Calculated properties

When BaCaNi (space group P21/m) (+2% uniaxial strain along [100]) is calculated with PBEsol+DMFT, the largest lasting magnetic moment of any d shell in the paramagnetic regime is 0.084 μ_B, the maximum equal-time d-shell moment is 0.884 μ_B and the quasiparticle mass renormalisation is 1.142.

When BeCN₂ (space group #119) is calculated with PET-OMat-S (machine-learned potential), the elastic stiffness coefficient c44 is 10.97 GPa and the isotropic Poisson ratio (VRH) is 0.358.

When Hf₂ZrIn (space group #123) is calculated with optB88-vdW, the volume per atom is 22.5 Å³/atom.

We ran DFT-r2SCAN on LaInGe (space group #156) and found that its volume per atom is 27.3 Å³/atom.